Simulation summary

Na₄TlCl₄Br (#12) | PBEsol | V/N: 24.6 Å³/atom
HfNi₂Si₂(1 0 0) slab (#139), d_slab = 9.3 Å | PBEsol | electron work function: 4.72 eV
LiGeSi (R3m), (11-20) surface, 7.7 Å film | PBEsol+D3(BJ)+SOC (remark: doubtful) | electron work function: 3.47 eV
Mo2TeS3, sheet | HSE03 | IP: 5.66 eV
Ga₂AlPAs₂ (#156) | r2SCAN | conduction-band effective mass: 0.10 m_0
alpha-Zr (P63/mmc) | r2SCAN | a-axis length: 3.241 Å | c lattice constant: 5.166 Å | density: 6.445 g/cc | avg. NN distance rNN: 3.190 Å | separation of the closest pair of atoms: 3.190 Å; vs measured: a = 3.23, c = 5.15 Å (cph), density 6.49 g/cm³ (hcp, 298 K)
Zr₄C₃N (#221) | AM05 | mean density of states in a window of roughly ±0.4 eV centred on EF: 0.200 states/eV per atom | mixing energy relative to ZrN and ZrC in the Fm-3m structure: -40.31 meV atom⁻¹
niobium diselenide (#194), two-dimensional crystal, 1-layer-thick film | PBE+D3(BJ) | cleavage energy: 0.56 J/m2